Q: What does DD-PBE0 on HSE06 geometries give for Ca_Al-Hf_Al in alpha-aluminum oxide (space group R-3c, no. 167) (charge -1, spin 1/2, about C3 symmetry, nucleus: O with 3 Al at 1.83 to 1.97 Å and 1 Hf at 2.06 Å, 2.06 Å from the atom with the most spin, mean of 3 alike)?
A: The ¹⁷O hyperfine coupling (Axx + Ayy + Azz)/3 is 1.45 MHz, the axial component of the ¹⁷O hyperfine tensor, (A∥ − A_iso)/2 is -3.00 MHz, the electric quadrupole interaction constant eQV_zz/h of O-17 is 2.62 MHz and the net spin within the atom's Voronoi cell is 0.042 electrons.

Q: What does r2SCAN on HSE06 geometries give for Ba on Hf's site next to interstitial F in monoclinic HfO2 (space group P21/c) (charge 0, spin 1/2, about C1 symmetry, nucleus: O with 2 Hf at 2.08 to 2.23 Å, 1 O at 2.33 Å and 1 Ba at 2.43 Å, with the most spin) (remark: a lower, rearranged state exists; in a test radical the isotropic part was over 25% off the all-electron value)?
A: The ¹⁷O hyperfine coupling (Axx + Ayy + Azz)/3 is -86.1 MHz and the axial component of the ¹⁷O hyperfine tensor, (A∥ − A_iso)/2 is -101 MHz.

Q: What does PBEsol on HSE06 geometries give for Si_Zr-Sr_Zr in m-zirconium dioxide (charge -1, spin 1/2, about C1 symmetry, nucleus: O with 1 Si at 1.69 Å, 1 Zr at 2.18 Å and 1 Sr at 2.56 Å, 2.11 Å from the atom with the most spin) (remark: this charge is never the stable one)?
A: The ¹⁷O hyperfine coupling (Axx + Ayy + Azz)/3 is -65.3 MHz, the axial component of the ¹⁷O hyperfine tensor, (A∥ − A_iso)/2 is -50.8 MHz, the electric quadrupole interaction constant eQV_zz/h of O-17 is 5.39 MHz and the net spin within the atom's Voronoi cell is 0.319 electrons.